Q: What does transition-state theory on optB88-vdW//r²SCAN+rVV10 (no better than guessing on published processes) give for the initial uptake of tricarbonyl(trimethylenemethane)ruthenium after the inhibitor pyridine (100 Pa; a layer with a one-molecule gap in each cell wherever it stays) on bare C54-TiSi2(001) versus amorphous SiO2 with 4.1 OH per nm² (precursor at 10 Pa) (remark: r2SCAN+rVV10 missed its lab check on sticking probabilities; first steps on ideal surfaces, not a film's selectivity; one patch of a glass that a learned potential made; the reference surface relaxed to a lower form; the slab has a lower form; this approach missed its lab check on selectivity; uptake on TiSi2(001) is rough)?
A: The decades of uptake selectivity, TiSi2(001) over SiO2, at 150 °C is -14.8.